Calculated properties

1. TiSiC<sub>2</sub> [Pmm2]: r2SCAN energy of formation 0.3 eV/atom
2. SrV<sub>10</sub>O<sub>15</sub> [Cmce]: PBEsol+SOC largest spin moment on one atom 1.539 μB, largest orbital moment on one atom, in size 0.042 μB
3. RuPt3 [Pm-3m]: PET-OMat-S (machine-learned potential) longitudinal speed of sound in a polycrystal 4.242 km/s, transverse speed of sound in a polycrystal 2.054 km/s, elastic Debye temperature 277.7 K
4. Ta<sub>3</sub>NbW<sub>2</sub>Ag<sub>2</sub> [Pmm2], at a pressure of 3 GPa: r²SCAN+SOC density of states within about 0.2 eV of the Fermi level 0.779 states/eV per atom
5. FeNiLi<sub>2</sub> [P4mm]: PET-OMat-S (machine-learned potential) bulk modulus 42 GPa
6. Ca<sub>2</sub>PtO<sub>4</sub> [Cmmm]: PBEsol shear modulus (Hill average) 51.49 GPa, Young's modulus (Hill average) 132.7 GPa, Poisson's ratio (Hill average) 0.288, longitudinal speed of sound in a polycrystal 5.545 km/s, transverse speed of sound in a polycrystal 3.024 km/s
7. Na<sub>2</sub>SrSe<sub>2</sub> [P-3m1], -1% biaxial strain parallel to (11-20): MACE-MPA-0+D3(BJ) (machine-learned potential) energy relative to the unstrained cell 1.139 meV/atom, mean in-plane stress, positive in tension -0.691 GPa
8. TaTiW2Co8 [P3m1]: PBEsol elastic constant C33 492.0 GPa, elastic constant C44 83.13 GPa, Poisson's ratio (Hill average) 0.315, longitudinal speed of sound in a polycrystal 5.958 km/s, transverse speed of sound in a polycrystal 3.099 km/s, elastic Debye temperature 453.9 K
9. Hf<sub>2</sub>TeSH<sub>2</sub>Br<sub>2</sub> [Pm]: rev-vdW-DF2 hole mass (harmonic mean over directions) 0.655 m_e, median energy of the optical transitions 4.809 eV
10. NbZr<sub>2</sub>C<sub>2</sub> [Immm]: AM05 theoretical band gap 0.0 eV
11. MoSbF<sub>6</sub> [P-3]: LDA (remark: not the ground state; doubtful: it includes the strain energy of another functional's geometry) energy of formation -2.3 eV/atom
12. AgGaSO [C2]: PBEsol (remark: doubtful: a label or description may not fit the structure that was computed) volume 17 Å³/atom
13. LaLuCu2Ni2 [P-3m1], keeping the LaScCu2Ni2 lattice: PBEsol density of states within about 0.2 eV of the Fermi level 0.608 states/eV per atom
14. CsCNS [Pbcm]: HSE06@PBE theoretical smallest direct gap 5.181 eV
15. SiClF3 [Cmc21], at 4 GPa: r²SCAN+D3(BJ) (remark: without LO-TO splitting) top optical phonon 996 cm-1
16. CoPt<sub>4</sub> [I4/mmm], FM: r²SCAN-L density of states within about 0.4 eV of the Fermi level 1.244 states/eV per atom, spin polarisation near the Fermi level -17.19 %, largest spin moment on one atom 2.004 μB
17. Hf<sub>2</sub>PdZn [Fm-3m]: PBEsol volume 18 Å³/atom
18. In<sub>7</sub>AlSb<sub>8</sub> [Amm2], ε_[010] = -3%, uniaxial: r²SCAN0 theoretical smallest direct gap 1.423 eV, energy relative to the unstrained cell 7.162 meV/atom, uniaxial stress, positive in tension -2.292 GPa
19. ReCoGe [P-62m]: LDA (remark: doubtful: it includes the strain energy of another functional's geometry) energy of formation 0.0 eV/atom
20. Mg<sub>2</sub>ZrPbO<sub>6</sub> [R3]: TPSS mean electron mass 0.51 m_e
21. Sn<sub>7</sub>Si [Cm]: PBEsol theoretical band gap 0.0 eV
22. MnPtCu<sub>2</sub> [P4/mmm], at a pressure of 2.5 GPa: BEEF-vdW volume 14 Å³/atom
23. Pd<sub>4</sub>Cu<sub>3</sub>Sn<sub>2</sub> [C2/m], +2% biaxial strain parallel to (100): r2SCAN longest distance from Sn to its first shell of neighbours 2.978 Å, strain normal to the (100) plane -1.588 %
24. C<sub>12</sub>H<sub>4</sub>Cl<sub>4</sub>S<sub>4</sub> [P2<sub>1</sub>/c], at a pressure of 4 GPa: r²SCAN+D3(BJ) longest distance from C to its first shell of neighbours 1.411 Å, change in volume -15.54 %
25. MgZnSnO4 [Cm]: r2SCAN theoretical smallest direct gap 2.447 eV
26. Pd2Sn3Pb [Pn-3m]: PBEsol (remark: doubtful) density of states within about 0.4 eV of the Fermi level 0.401 states/eV per atom
27. K<sub>2</sub>ZnGeSe<sub>4</sub> [P4/nbm]: PBEsol mean electron mass 0.57 m_e
28. Ca<sub>2</sub>CoPtN [P4/mmm]: HSE06 density of states within about 0.2 eV of the Fermi level 0.191 states/eV per atom, shear modulus (Hill average) 48.23 GPa, Young's modulus (Hill average) 123.5 GPa, elastic constant C11 145.0 GPa, elastic constant C12 36.98 GPa, elastic constant C13 49.27 GPa
29. BaPbMnO<sub>4</sub> [I4mm]: PBEsol (remark: doubtful: it relaxed to a cell whose proportions differ from the given one's by over 8%) mean electron mass 0.43 m_e
30. V7Li [I4/mmm]: PET-OMAD-S (machine-learned potential) (remark: without LO-TO splitting) top optical phonon 482 cm-1
31. Zn<sub>6</sub>STe<sub>5</sub> [P3m1]: PET-OMat-S (machine-learned potential) (remark: without LO-TO splitting) top optical phonon 289 cm-1
32. ZrTaNb [P3m1]: TM volume 19 Å³/atom